Computed values

crystal & space group & case & method & DOS within ~0.4 eV of EF [states/eV per atom] \\
\hline
Ti5GeSb2 & I4/mcm, tetragonal & - & r2SCAN+D3(BJ)-ATM & 0.800 \\
Ti5MoSe8 & Pm, monoclinic & middle pair & HSE & 0.371 \\